{"formula": "InAl2N3", "sg": "P3m1", "case": "+3% uniaxial strain along [0001], other dimensions held", "xc": "DFT-PBEsol", "E_strained − E_unstrained [meV atom⁻¹]": 12.06, "uniaxial stress σ (positive in tension) [GPa]": 10.80}
{"formula": "ScBiS3", "sg": "R3c", "case": "+0.8% uniaxial strain along [1-100]", "xc": "DFT-r2SCAN", "E_strained − E_unstrained [meV atom⁻¹]": 0.303, "uniaxial stress σ (positive in tension) [GPa]": 0.503}
{"formula": "TaPd", "sg": "P4/nmm, tetragonal", "case": "ε_[100] = +1.6%, uniaxial", "xc": "EAM (force field)", "E_strained − E_unstrained [meV atom⁻¹]": 0.760, "uniaxial stress σ (positive in tension) [GPa]": 0.925}
{"formula": "TlSe-type InGaTe2", "sg": "I4/mcm, tetragonal", "case": "under biaxial strain of -2% in the (110) plane", "xc": "PET-MAD-S 1.6 (machine-learned potential)", "E_strained − E_unstrained [meV atom⁻¹]": 3.577, "direction-averaged in-plane stress σip (positive for tension) [GPa]": -0.979}
{"formula": "LaIrH6", "sg": "R-3m, rhombohedral", "case": "under biaxial strain of -1.2% in the (11-20) plane", "xc": "DFT-PBEsol", "E_strained − E_unstrained [meV atom⁻¹]": 1.296, "direction-averaged in-plane stress σip (positive for tension) [GPa]": -1.960}
{"formula": "GaAlN2", "sg": "P4/mmm", "case": "+1.5% uniaxial strain along [100]", "xc": "DFT-r2SCAN", "E_strained − E_unstrained [meV atom⁻¹]": 2.940, "uniaxial stress σ (positive in tension) [GPa]": 6.981}
{"formula": "NaRuF6", "sg": "R-3, rhombohedral", "case": "+1% (0001) biaxial strain, out-of-plane dimension fixed", "xc": "PET-OMat-S (machine-learned potential)", "remark": "doubtful: it relaxed to a cell whose proportions differ from the given one's by over 8%", "E_strained − E_unstrained [meV atom⁻¹]": 0.069, "direction-averaged in-plane stress σip (positive for tension) [GPa]": 0.131}
{"formula": "rock-salt CdS", "sg": "Fm-3m", "case": "+1% uniaxial strain along [111], other dimensions held", "xc": "PBEsol+D3(BJ)", "E_strained − E_unstrained [meV atom⁻¹]": 0.657, "uniaxial stress σ (positive in tension) [GPa]": 1.369}
{"formula": "Ge3Si", "sg": "P-4m2, tetragonal", "case": "ε_[001] = +3%, uniaxial", "xc": "r²SCAN-L", "E_strained − E_unstrained [meV atom⁻¹]": 8.118, "uniaxial stress σ (positive in tension) [GPa]": 3.058}
{"formula": "RhCuTe4", "sg": "P2/m, monoclinic", "case": "ε_[100] = +0.8%, uniaxial", "xc": "SevenNet-l3i5 (machine-learned potential)", "E_strained − E_unstrained [meV atom⁻¹]": 0.185, "uniaxial stress σ (positive in tension) [GPa]": 0.297}
{"formula": "zinc blende BP", "case": "under biaxial strain of -3.6% in the (111) plane", "xc": "DFT-PBEsol", "E_strained − E_unstrained [meV atom⁻¹]": 47.77, "direction-averaged in-plane stress σip (positive for tension) [GPa]": -18.97}
{"formula": "Mg2CdZn3O6", "sg": "P3m1, trigonal", "case": "under biaxial strain of +1.6% in the (10-10) plane", "xc": "DFT (LDA)", "E_strained − E_unstrained [meV atom⁻¹]": 5.254, "direction-averaged in-plane stress σip (positive for tension) [GPa]": 5.292}
{"formula": "PH4Br", "sg": "P4/nmm, tetragonal", "case": "strained +1.5% in shear between [100] and [001]", "xc": "rVV10", "E_strained − E_unstrained [meV atom⁻¹]": 0.137, "τ [GPa]": 0.228}
{"formula": "Sn2CN4", "sg": "Aea2, orthorhombic", "case": "ε_[001] = -1.2%, uniaxial", "xc": "BLYP", "E_strained − E_unstrained [meV atom⁻¹]": 0.660, "uniaxial stress σ (positive in tension) [GPa]": -0.897}
{"formula": "HfO2", "sg": "Pca21, orthorhombic", "case": "ε_[100] = +0.5%, uniaxial", "xc": "optPBE-vdW", "E_strained − E_unstrained [meV atom⁻¹]": 0.224, "uniaxial stress σ (positive in tension) [GPa]": 1.509}
{"formula": "MgSe", "sg": "P42/mnm, tetragonal", "case": "strained +1.12% in shear between [001] and [110]", "xc": "PET-MAD-S 1.6 (machine-learned potential)", "E_strained − E_unstrained [meV atom⁻¹]": 0.174, "τ [GPa]": 0.169}
{"formula": "zinc-blende BeS", "sg": "F-43m", "case": "+2% biaxial strain in the (110) plane, other dimensions held", "xc": "r²SCAN+D3(BJ)-ATM", "E_strained − E_unstrained [meV atom⁻¹]": 8.634, "direction-averaged in-plane stress σip (positive for tension) [GPa]": 4.656}
{"formula": "InGa2P3", "sg": "I-4m2, tetragonal", "case": "under biaxial strain of +1.2% in the (001) plane", "xc": "DFT-PBEsol", "E_strained − E_unstrained [meV atom⁻¹]": 2.156, "direction-averaged in-plane stress σip (positive for tension) [GPa]": 1.372}
{"formula": "tetragonal SrC2", "case": "-4.5% (001) biaxial strain, out-of-plane dimension fixed", "xc": "MACE-MPA-0+D3(BJ) (machine-learned potential)", "E_strained − E_unstrained [meV atom⁻¹]": 44.80, "direction-averaged in-plane stress σip (positive for tension) [GPa]": -9.681}
{"formula": "LuCuO2", "sg": "R-3m, rhombohedral", "case": "under biaxial strain of -1% in the (10-10) plane", "xc": "BLYP", "E_strained − E_unstrained [meV atom⁻¹]": 2.485, "direction-averaged in-plane stress σip (positive for tension) [GPa]": -2.579}
{"formula": "HgSc2Se2Te2", "sg": "C2, monoclinic", "case": "+3% (001) biaxial strain, out-of-plane dimension fixed", "xc": "SevenNet-0 (machine-learned potential)", "E_strained − E_unstrained [meV atom⁻¹]": 7.465, "direction-averaged in-plane stress σip (positive for tension) [GPa]": 1.100}
{"formula": "Al2PAs", "sg": "Pmc21, orthorhombic", "case": "ε_[100] = +1%, uniaxial", "xc": "PET-OMat-S (machine-learned potential)", "E_strained − E_unstrained [meV atom⁻¹]": 0.774, "uniaxial stress σ (positive in tension) [GPa]": 1.117}
{"formula": "GaSb", "case": "under biaxial strain of +1% in the (001) plane", "xc": "PET-OMat-S (machine-learned potential)", "E_strained − E_unstrained [meV atom⁻¹]": 1.369, "direction-averaged in-plane stress σip (positive for tension) [GPa]": 0.741}
{"formula": "Hf3TaO", "sg": "Pm-3m", "case": "+3% uniaxial strain along [110]", "xc": "PET-OMat-S (machine-learned potential)", "E_strained − E_unstrained [meV atom⁻¹]": 8.500, "uniaxial stress σ (positive in tension) [GPa]": 5.157}
{"formula": "NiAuSn", "sg": "I4/mmm, tetragonal", "case": "ε = +1.5% along [100], all other strain components zero", "xc": "SevenNet-0 (machine-learned potential)", "E_strained − E_unstrained [meV atom⁻¹]": 2.031, "uniaxial stress σ (positive in tension) [GPa]": 2.397}
{"formula": "BeZn4S3Te2", "sg": "R3m, rhombohedral", "case": "under biaxial strain of -1% in the (10-10) plane", "xc": "DFT-PBEsol", "E_strained − E_unstrained [meV atom⁻¹]": 1.621, "direction-averaged in-plane stress σip (positive for tension) [GPa]": -1.213}
{"formula": "Mg2LaZn2", "sg": "I4/mmm, tetragonal", "case": "under biaxial strain of -1% in the (110) plane", "xc": "SevenNet-l3i5 (machine-learned potential)", "E_strained − E_unstrained [meV atom⁻¹]": 1.119, "direction-averaged in-plane stress σip (positive for tension) [GPa]": -0.789}
{"formula": "Al3P2Sb", "sg": "P3m1, trigonal", "case": "ε_[11-20] = -0.8%, uniaxial", "xc": "DFT-r2SCAN", "E_strained − E_unstrained [meV atom⁻¹]": 0.551, "uniaxial stress σ (positive in tension) [GPa]": -0.943}
{"formula": "Mg2HgZn2Te5", "sg": "R3m, rhombohedral", "case": "strained +2.25% in shear between [0001] and [11-20]", "xc": "r²SCAN+D4", "E_strained − E_unstrained [meV atom⁻¹]": 0.677, "τ [GPa]": 0.305}
{"formula": "InGaAl2P4", "sg": "Amm2, orthorhombic", "case": "under biaxial strain of +0.5% in the (001) plane", "xc": "GFN1-xTB (tight binding)", "E_strained − E_unstrained [meV atom⁻¹]": 0.345, "direction-averaged in-plane stress σip (positive for tension) [GPa]": 0.475}
{"formula": "4H-Ge", "case": "under biaxial strain of +2.4% in the (11-20) plane", "xc": "DFT-r2SCAN", "E_strained − E_unstrained [meV atom⁻¹]": 12.90, "direction-averaged in-plane stress σip (positive for tension) [GPa]": 3.594}
{"formula": "α-LiIO3", "case": "+1.6% (0001) biaxial strain, out-of-plane dimension fixed", "xc": "PET-OMAD-S+D3(BJ) (machine-learned potential)", "E_strained − E_unstrained [meV atom⁻¹]": 2.827, "direction-averaged in-plane stress σip (positive for tension) [GPa]": 2.230}